Computed values

Tl$_{2}$SnTe$_{2}$ (thallium tin telluride) in Cm, No. 8 by LDA -> volume 30.4 Å³/atom
AcSn$_{2}$Br$_{7}$ (actinium tin bromide) in Cc, No. 9 by HSE06 -> calculated direct band gap 3.65 eV
K$_{3}$Ag$_{3}$Sb$_{2}$ (potassium silver antimonide) in R-3m, No. 166 by HSE06 -> E$_{form}$ -0.41 eV atom⁻¹
MnO(OH) in Pmn21 by r²SCAN+rVV10 -> E$_{form}$ -1.75 eV atom⁻¹ [observed: MnO(OH) (monoclinic, P21/c): formation enthalpy = -577 kJ/mol (298 K)]
MnF$_{3}$ (manganese fluoride) in C2/c, No. 15 by HSE06 -> magnetic moment 1.00 μB/atom
Y2Rh3PtSi4 in P4mm by r2SCAN -> E$_{form}$ -1.17 eV atom⁻¹
NaLiSnSe$_{2}$ (sodium lithium tin selenide) in Pmn2$_{1}$, No. 31 by HSEsol -> volume 22.5 Å³/atom
Se1 Te8 in C2, No. 5 by HSE06 -> calculated direct band gap 0.76 eV
NaSrSe$_{2}$ (sodium strontium selenide) in R-3m, No. 166, no spin by r2SCAN -> calculated band gap 0.00 eV
Os-Ir-Cu compound Os$_{3}$Ir$_{2}$Cu$_{3}$ in R3m, No. 160 by r2SCAN -> B$_{0}$ 280 GPa
As1 Ni6 Si2 in P-62m, No. 189 by r2SCAN -> B$_{0}$ 199 GPa
Ba1 Cl1 Cs3 F4 in I4/mcm, No. 140 by r2SCAN -> magnetic moment 0.00 μB/atom